Calculated properties

1. AsPtSr (10-13) surface in #194: r2SCAN+rVV10 work function φ 3.29 eV